{"formula": "Ti_6 cluster on the clean TiN(100) surface", "case": "unreacted on the surface", "xc": "r2SCAN+rVV10", "remark": "this method missed its lab check; a larger cell may hold a lower, longer shape; its magnetic state differs between methods", "energy of the heaped or upright form less the flat-lying form [eV]": 0.96}